First-principles data

crystal, space group, functional, screening parameter [Å⁻¹]
Ag8TiS6, Pna21, a fit to the RPA's screening (on r²SCAN's bands), 1.32
Ag2Ga2SeS3, "C2, #5", a fit to the RPA's screening (on r²SCAN's bands), 1.25
RbSb2Se4, "P-1, #2", a fit to the RPA's screening (on r²SCAN's bands), 1.16
InAlSb2, "P-4m2, #115", a fit to the RPA's screening (on r²SCAN's bands), 1.12
MgIn2S4, "P4122, #91", a fit to the RPA's screening (on r²SCAN's bands), 1.24
KCdAs, P4/nmm, a fit to the RPA's screening (on r²SCAN's bands), 1.16
ScAlCO, P63mc, a fit to the RPA's screening (on r²SCAN's bands), 1.39
PbBr4, "P21/c, #14", a fit to the RPA's screening (on r²SCAN's bands), 1.13
Zn5In2S8, "C2, #5", a fit to the RPA's screening (on r²SCAN's bands), 1.25
GaAs, -, a fit to the RPA's screening (on r²SCAN's bands), 1.20
Tl2Ge2Se5, "C2/c, #15", a fit to the RPA's screening (on r²SCAN's bands), 1.16
TlIn5S6, P21/m, a fit to the RPA's screening (on r²SCAN's bands), 1.20
Cd2PCl2, "P21/c, #14", a fit to the RPA's screening (on r²SCAN's bands), 1.25
CsCu3S2, "C2/m, #12", a fit to the RPA's screening (on r²SCAN's bands), 1.30
ZrRhSb, F-43m, a fit to the RPA's screening (on r²SCAN's bands), 1.39
Bi4Te5S, "Cm, #8", a fit to the RPA's screening (on r²SCAN's bands), 1.15
Tl2HgSnSe4, "I-42m, #121", a fit to the RPA's screening (on r²SCAN's bands), 1.20
AgZnGaTe3, "I-42d, #122", a fit to the RPA's screening (on r²SCAN's bands), 1.15
BaGa2As2, "P21/c, #14", a fit to the RPA's screening (on r²SCAN's bands), 1.19
MgZnO2, "Pna21, #33", a fit to the RPA's screening (on r²SCAN's bands), 1.36
In2GeSe, "I-42d, #122", a fit to the RPA's screening (on r²SCAN's bands), 1.14
AgC2O2, P21/c, a fit to the RPA's screening (on r²SCAN's bands), 1.38
Sr2CaP2, Pnma, a fit to the RPA's screening (on r²SCAN's bands), 1.17
lanarkite-type Pb2MoO5, -, a fit to the RPA's screening (on r²SCAN's bands), 1.27
Mg3HgSe4, "P-43m, #215", a fit to the RPA's screening (on r²SCAN's bands), 1.14
pyrochlore-type Sc2Si2O7, -, a fit to the RPA's screening (on r²SCAN's bands), 1.52
CaZrGeO5, "P-1, #2", a fit to the RPA's screening (on r²SCAN's bands), 1.39
KSnO2, "P-1, #2", a fit to the RPA's screening (on r²SCAN's bands), 1.30
Ag2Al2TeSe3, "C2, #5", a fit to the RPA's screening (on r²SCAN's bands), 1.20
MgZn3S4, "P-43m, #215", a fit to the RPA's screening (on r²SCAN's bands), 1.26
CaAl2O4, P21/m, a fit to the RPA's screening (on r²SCAN's bands), 1.48
Ca6HfO8, "Fm-3m, #225", a fit to the RPA's screening (on r²SCAN's bands), 1.40